First-principles data

Task: estimate the DD-RSH-CAM result for the silver copper aluminum telluride AgCuAl2Te4 (space group #121).
Answer: computed Eg (direct) 1.483 eV

Q: What does PET-OMAD-S (machine-learned potential) give for Al3As3InSb (space group #156)?
A: The heat of formation is -0.3 eV atom⁻¹.

Q: What does N12 give for PdPt3Zn4 (space group P4/mmm)?
A: The lowest Γ-point phonon frequency excluding acoustic modes (imaginary reported as negative) is 65.29 cm⁻¹.

Task: estimate the PBEsol result for BaSr3Pd (space group Pm-3m).
Answer: VRH Poisson's ratio 0.267, polycrystalline P-wave velocity 3.034 km s⁻¹, vt (polycrystal) 1.710 km s⁻¹ and elastic Debye temperature θD 160.6 K

Task: estimate the r2SCAN+SOC result for VMoIrAu (space group Pmmm).
Answer: volume per atom 15 Å3/atom

Q: What does LDA give for Ir3NiSi2 (space group P-4m2)?
A: The heat of formation is -0.5 eV atom⁻¹.

Task: estimate the SOGGA result for YInCO (space group R-3m).
Answer: conduction-band effective mass 0.23 m_e

Q: What does PBEsol give for As2In7P5 (space group #160)?
A: The heat of formation is -0.2 eV atom⁻¹.

Task: estimate the HSE06+D3(BJ) result for intermetallic Ba2IrNi (space group #160).
Answer: computed Eg 0.0 eV

Q: What does PBEsol give for the strontium manganese cobalt arsenide SrMnCoAs2 (space group #22)?
A: The volumetric mass density is 6.552 g/cc, the mean nearest-neighbour distance is 2.498 angstrom, the lattice constant a is 5.481 angstrom, the lattice parameter b is 5.488 angstrom, the c-axis length is 11.84 angstrom and the average of the 4 shortest interatomic distances from the Co site is 2.317 angstrom.

Q: What does r2SCAN give for CdCs2MgSe6Y2 (space group #38)?
A: The heat of formation is -1.7 eV atom⁻¹.

Q: What does HSE06 give for CaO2 (space group C2/c) (+3% uniaxial strain along [010])?
A: The computed Eg is 5.3 eV.

Task: estimate the r2SCAN result for the zirconium vanadium oxide Zr3VO (space group #221).
Answer: near-Fermi-level density of states (DOS, window half-width ≈ 0.2 eV) 0.699 states/eV per atom

Task: estimate the MACE-MPA-0 (machine-learned potential) result for Cd3Mg3Se2Te4 (space group #156).
Answer: isotropic shear modulus μ (Hill approximation) 12.26 GPa, Young's modulus (Voigt–Reuss–Hill average) 33.00 GPa, C11 53.63 GPa, C12 29.71 GPa, C13 23.89 GPa and C33 57.79 GPa

Q: What does HSE06 give for YZr2 (space group R-3m)?
A: The heat of formation is 0.1 eV atom⁻¹.

Q: What does HSE06 give for tripotassium orthovanadate (K3VO4) (space group #121) (ε_biax = +2% in the (001) plane)?
A: The computed Eg (direct) is 5.256 eV.

Q: What does PBEsol give for the tin platinum germanide SnPt3Ge2 (space group #191)?
A: The volume per atom is 19 Å3/atom.

Q: What does PBEsol give for the magnesium cadmium selenide Mg2Cd3Se5 (space group #166)?
A: The volume per atom is 22 Å3/atom.

Q: What does PBEsol+SOC give for the tin germanide SnGe4 (space group #160) (remark: doubtful: it includes the strain energy of another functional's geometry)?
A: The heat of formation is 0.0 eV atom⁻¹.

Task: estimate the TASK result for the copper nickel iodide Cu2NiI4 (space group #121).
Answer: maximum local spin moment 1.167 Bohr magnetons

Task: estimate the PBEsol+D3(BJ)-ATM result for the barium tin nitride BaSnN2 (space group #122).
Answer: C44 41.40 GPa, VRH Poisson's ratio 0.341, polycrystalline P-wave velocity 4.512 km s⁻¹, vt (polycrystal) 2.217 km s⁻¹ and elastic Debye temperature θD 284.9 K

Task: estimate the r2SCAN result for As4CsH4Rb3 (space group #1).
Answer: conduction-band effective mass 0.44 m_e

Q: What does DSH give for AcCsSeTe (space group #160) (-2.4% [0001] uniaxial strain)?
A: The computed Eg is 3.4 eV.

Task: estimate the PBEsol result for In5As4Sb (space group R3m) (at 0.5 GPa).
Answer: volume per atom 29 Å3/atom

Q: What does vdW-DF-cx give for the cesium vanadium bromide CsVBr6 (space group #12) (remark: doubtful: it includes the strain energy of another functional's geometry)?
A: The heat of formation is -1.2 eV atom⁻¹.

Task: estimate the WC result for Pb4HgSSe4 (space group R3m) (remark: doubtful: it includes the strain energy of another functional's geometry).
Answer: heat of formation -0.3 eV atom⁻¹

Task: estimate the PBEsol result for the indium gallium aluminum antimonide InGaAl2Sb4 (space group #115).
Answer: lowest Γ-point phonon frequency excluding acoustic modes (imaginary reported as negative) 39.57 cm⁻¹

Q: What does HSE06 give for As3Ir4SbTe4 (space group #8)?
A: The alloy formation enthalpy from the Pmn21 parent compounds IrAsTe and IrSbTe is 17.57 meV/atom.

Q: What does r2SCAN+rVV10 give for Al5N2P2As (space group R3m) (-1% uniaxial strain along [1-100])?
A: The near-Fermi-level density of states (DOS, window half-width ≈ 0.2 eV) is 0.033 states/eV per atom, the ΔE vs. the undeformed cell is 0.660 meV/atom and the uniaxial normal stress (compression negative) is -1.305 GPa.

Task: estimate the r2SCAN+D4 result for the potassium indium oxide KInO2 (space group #166).
Answer: lowest Γ-point phonon frequency excluding acoustic modes (imaginary reported as negative) 117.8 cm⁻¹, average ε∞ 3.598, static refractive index n(0) averaged over directions 1.897 and signed birefringence (nε − nω) -0.166

Q: What does AM05 give for the rubidium cadmium tin bromide Rb2CdSnBr6 (space group #146)?
A: The computed Eg (direct) is 2.084 eV.

Q: What does r2SCAN give for Cd2SnSiP4 (space group I-4)?
A: The directionally averaged hole effective mass (harmonic mean) is 0.318 m_e.